crystal  system  functional  remark  result
amorphous In-Zn oxide (In:Zn = 1:5)  Zn atom (neighbours O at 1.94, 1.96, 1.96 and 2.14 Å; nearest metal Zn at 2.82 Å; 1.97 Å from the defect) at an O vacancy (charge +1; the missing O was bonded to 2 In and 2 Zn; nearest metals Zn at 2.0 Å, In at 2.3 Å, Zn at 2.5 Å, In at 2.9 Å and Zn at 3.3 Å)  LAK on r2SCAN geometries  a learned potential made the glass; it may ionize in a larger cell; this form is never the stable one in HSE06  site-projected s spin magnetisation (PAW sphere) 0.011 electrons; α minus β p-electron population in the atom's PAW sphere 0.012 electrons; d component of the site-projected spin magnetisation (PAW sphere) 0.008 electrons
Mo self-diffusion along the Σ3 (111)[1-10] symmetric tilt grain boundary in bcc Mo  -  PBEsol  the same calculation in r2SCAN missed its lab check  VFE of Mo 0.93 eV; formation energy of the Mo self-interstitial atom (SIA) 1.07 eV
Al replacing N in the TiN(001) / a-HfO2 / TiN(001) stack  2.6 Å from the electrode's outer plane at interface 1, at a site bonded to 5 Ti, 8.6×10¹³ per cm²  PBEsol  one site in one model; the defect moves or rebonds away from this site; includes a wider rearrangement of the stack; not checked against measurements  formation energy at the electrode's Fermi level (against fcc Al and N2 molecules) 2.88 eV
single nitrogen atom substituted into the niobium lattice 2.2 Å beneath the (110) face  N moves off-site on relaxation  RPBE on rescaled rev-vdW-DF2 geometries  the same calculation in rev-vdW-DF2 missed its lab check on pure metals; metastable, as a structure with a displaced host atom lies over 1 eV lower  ΔE_sub (N from NH3(g) − 3/2 H2(g), Nb to Nb(s)) 1.31 eV; segregation energy ΔE_seg referenced to a like site 4.6 Å beneath the surface (negative values favour this site) 0.20 eV